According to r²SCAN, cubic CoPSe (space group P2₁3, cubic) has an atomic volume of 14.5 A^3/atom.
At the GGA-PBEsol level, a (112̄0)-oriented surface of trigonal MoCoNi (space group P3m1, trigonal) (film thickness 3.9 Å) shows a γ_surf of 2.52 J m-2.
According to GGA-PBEsol, trigonal V₂Ru (space group P3̄m1, trigonal) has a bulk modulus B of 254 GPa.
According to MS1, a zirconium-on-yttrium substitution in tetragonal Y₂CrAgC (space group P4/mmm, tetragonal) (1 in every 12 substituted) has a density of electronic states g(E) within roughly 0.4 eV on either side of the Fermi level of 0.456 states/eV per atom, a near-EF spin polarization of -10.19 %, a total magnetic moment per cell of 15.32 μ_B and a largest local spin magnetic moment μ_spin of 2.887 μ_B.
In experiments on LaN (Fm-3m), a = 5.295 Å (NaCl type) and the density is 6.9 g/cm³ (X-ray density). At the r²SCAN level, rock-salt LaN shows a length of lattice vector a of 5.300 Å, a density of 6.822 g cm⁻³, an average nearest-neighbour interatomic distance of 2.650 Å and a mean N–neighbor distance (6 nearest neighbors) of 2.650 Å.
According to MS-PBEl, an iodine-on-selenium substitution in tetragonal LiAgGa₂Se₄ (space group I4̄, tetragonal) (1 in every 20 substituted) (remark: doubtful: it includes the strain energy of another functional's geometry) has an energy of substitution of 1.75 eV.
At the HSE level, a cadmium-on-indium substitution in tetragonal Ca₂Au₃InAl₄ (space group P4̄m2, tetragonal) (1 in every 4 substituted) shows a density of electronic states g(E) within roughly 0.4 eV on either side of the Fermi level of 0.348 states/eV per atom.
According to AM05, a neutral vacancy on the nitrogen sublattice in cubic HfZr₃CN₃ (space group Pm3̄m, cubic) (relative to the pure elements, supercell of 32 atoms) (remark: doubtful: it includes the strain energy of another functional's geometry) has a defect formation enthalpy ΔHf of 3.41 eV.
According to r2SCAN+rVV10, the (11-20) surface of CdZn2Se2Te (space group P3m1) (4.2 Å film) has an E_vac − E_VBM of 5.89 eV.
At the WC level, a nitrogen-on-boron substitution in WC-type RuB (with 12.5% nitrogen) shows a density of electronic states g(E) within roughly 0.4 eV on either side of the Fermi level of 0.336 states/eV per atom.
According to GGA-PBEsol, a (001)-oriented surface of orthorhombic ZrNiSi₂ (space group Cmcm, orthorhombic) (film thickness 3.8 Å) has a work function of 4.64 eV.
At the WC level, a carbon-on-oxygen substitution (next to 1 Sn) in Ruddlesden-Popper Ba₂SnO₄ (space group I4/mmm, tetragonal) (with 25% carbon) shows a total magnetic moment per cell of 2 μ_B and a largest local spin magnetic moment μ_spin of 1.741 μ_B.
At the r²SCAN level, an yttrium-on-barium substitution (9-fold site) in trigonal Ba₅V₅O₁₄ (space group P3̄m1, trigonal) (1 in every 5 substituted) (remark: doubtful) shows a length of lattice vector a of 5.717 Å, a unit cell dimension c of 12.00 Å, an average distance from the dopant site to its 9 nearest neighbors of 2.724 Å and a relative change in mean atomic volume of -2.196 %.
According to WC, MgYGe (space group I4/mmm) has a density of electronic states g(E) within roughly 0.2 eV on either side of the Fermi level of 0.352 states/eV per atom.
According to HSE, a neutral vacancy on the lithium sublattice in monoclinic Cs₂Na₃LiAs₂ (space group Pm, monoclinic) (supercell of 32 atoms) (remark: doubtful: a missing or small moment may come from starting with too little spin, or none) has a calculated largest eigenvalue gap in the neighborhood of the Fermi level of 0.848 eV and a calculated ε(lowest unoccupied) − ε(highest occupied) of 0.000 eV.
At the rSCAN level, a neutral silicon antisite on the chromium site (site 2 of 2) in tetragonal Cr₅MnSi₂ (space group P4̄m2, tetragonal) (supercell of 32 atoms) shows a density of electronic states g(E) within roughly 0.4 eV on either side of the Fermi level of 0.744 states/eV per atom.
According to PET-OMAD-S (machine-learned potential), a (010)-oriented surface of orthorhombic SrMgSn (space group Pnma, orthorhombic) (film thickness 7.3 Å) has a γ_surf of 0.77 J m-2.
At the HSE level, a neutral selenium antisite on the sulfur site (site 1 of 2) in monoclinic Pb₆S₂SeTe₃ (space group C2, monoclinic) (relative to the pure elements, supercell of 36 atoms) (remark: doubtful: it includes the strain energy of another functional's geometry) shows a defect formation enthalpy ΔHf of -0.23 eV.
According to GGA-PBEsol, the (10-10) surface of HfRhAs (space group P-62m) (17.2 Å film) has a work function of 3.75 eV.
At the r²SCAN level, orthorhombic ZrNbSi (space group Pnma, orthorhombic) shows an atomic volume of 18.0 A^3/atom.
At the HSE06+D3(BJ) level, WReS3Se (space group Cm) (remark: doubtful: it includes the strain energy of another functional's geometry) shows a formation energy per atom of -0.61 eV atom⁻¹.
According to GGA-PBEsol, a (001)-oriented surface of pyrite-type SiN₂ (film thickness 4.4 Å) has an E_vac − E_VBM of 5.72 eV.
At the GGA-PBEsol level, Cd5STe3Se (space group Pm) shows a formation energy per atom of -0.43 eV atom⁻¹.
According to r²SCAN, the (110) surface of Ta2RuNiSn2 (space group I-42d) (6.4 Å film) has an average nearest-neighbour interatomic distance of 2.546 Å, a slab thickness between the outermost nuclei of 4.786 Å and a minimum nearest-neighbour distance of 2.486 Å.
According to r2SCANh, InGaAsP (space group P1) has a ΔH_mix relative to InGaP₂ (Cmmm) and InGaAs₂ (Cmmm) of 3.811 meV/atom.
At the HISS level, a (110)-oriented surface of cubic NaPbIrH₆ (space group F4̄3m, cubic) (film thickness 7.8 Å) shows a calculated band gap Eg of 2.98 eV.
At the r²SCAN level, GeTe3 (space group P4/mmm) shows a density of electronic states g(E) within roughly 0.4 eV on either side of the Fermi level of 0.389 states/eV per atom.
At the r²SCAN level, a lead-on-antimony substitution in orthorhombic Zr₂Pt₂GaSb (space group Fdd2, orthorhombic) (1 in every 4 substituted) shows a length of lattice vector a of 8.932 Å, a unit-cell parameter b of 8.899 Å, a unit cell dimension c of 12.61 Å, an average distance from the dopant site to its 4 nearest neighbors of 2.803 Å and a relative change in mean atomic volume of 0.708 %.
At the r²SCAN level, an iridium-on-ruthenium substitution in cubic RuO₂ (space group Pa3̄, cubic) (1 in every 8 substituted) shows a length of lattice vector a of 4.842 Å, an average distance from the dopant site to its 6 nearest neighbors of 1.987 Å and a relative change in mean atomic volume of 0.274 %.
According to HISS, the (11-20) surface of Cd4ZnS5 (space group R3m) (4.0 Å film) has an EA of 3.38 eV.
According to MACE-MPA-0 (machine-learned potential), tetragonal AgSO₄ (space group I4̄, tetragonal) (remark: doubtful: it relaxed to a cell whose proportions differ from the given one's by over 8%) has an atomic volume of 15.8 A^3/atom.
At the r²SCAN level, a (112̄0)-oriented surface of hexagonal TiZnGa (space group P6₃/mmc, hexagonal) (film thickness 6.3 Å) shows a work function of 4.68 eV.